Calculated properties

PBEsol on HSE06 geometries predicts that a complex of an Al dopant on a B site and an O dopant on a N site in hexagonal boron nitride (at the measured lattice, charge 0, spin 1/2, about Cs symmetry, nucleus: N with 2 B at 1.40 to 1.42 Å and 1 Al at 1.78 Å, 3.66 Å from the atom with the most spin, mean of 2 alike) has an isotropic ¹⁴N hyperfine coupling a of 2.68 MHz, an axial ¹⁴N hyperfine coupling b (A∥ = a + 2b) of 0.46 MHz, a quadrupole coupling eQVzz/h of ¹⁴N of -1.78 MHz and a net spin on the atom (in its Voronoi cell) of 0.007 electrons.